First-principles data

mBEEF predicts that gallium-site cadmium (CdGa) (site 1 of 5) in trigonal Ga$_5$AlN$_5$As [P3m1] (site fraction 1/20) has a computed energy separation between the highest filled and lowest empty states of 0.000 eV.
DFT (r2SCAN) predicts that tellurium-site bismuth (BiTe) in rhombohedral Mg$_2$Cd$_2$Se$_3$Te [R3m] (site fraction 1/4) (remark: doubtful: the moment doesn't fit the electron count, so bands are partly filled on this k-mesh) has a computed energy separation between the highest filled and lowest empty states of 0.000 eV.
hybrid DFT (HSE06) predicts that indium-site lead (PbIn) (site 1 of 3) in rhombohedral In$_7$Te$_{10}$ [R32] (site fraction 1/14) has a computed energy separation between the highest filled and lowest empty states of 0.395 eV, a net spin magnetic moment per cell of 1 Bohr magnetons and a highest spin moment of any atom of 0.112 Bohr magnetons.
GW (G0W0@r²SCAN) predicts that a neutral Mg-on-Cd antisite in MgCd2SnO4 [Amm2] (32-atom cell) has a computed energy separation between the highest filled and lowest empty states of 1.533 eV.
HISS predicts that lithium-site mercury (HgLi) in monoclinic Na$_2$Li$_2$RuO$_4$ [C2/m] (site fraction 1/6) (remark: not the ground state) has a computed energy separation between the highest filled and lowest empty states of 1.485 eV, a net spin magnetic moment per cell of 5 Bohr magnetons and a highest spin moment of any atom of 1.348 Bohr magnetons.
B1WC predicts that tellurium-site arsenic (AsTe) in hexagonal RbAuTe [P6$_3$/mmc] (site fraction 1/8) has a computed energy separation between the highest filled and lowest empty states of 0.000 eV.
PBEsol+D3 predicts that a neutral missing arsenic atom (VAs) (site 2 of 2) in monoclinic Ga$_5$As$_2$Sb$_3$ [Cm] (calculated in a cell of 30 atoms) has a computed energy separation between the highest filled and lowest empty states of 0.000 eV.
vdW-DF3-opt1 gives a neutral antimony self-interstitial (Sb$_\text{i}$) in monoclinic In$_3$Al$_3$As$_4$Sb$_2$ [Cm] (calculated in a cell of 36 atoms) a computed energy separation between the highest filled and lowest empty states of 0.000 eV.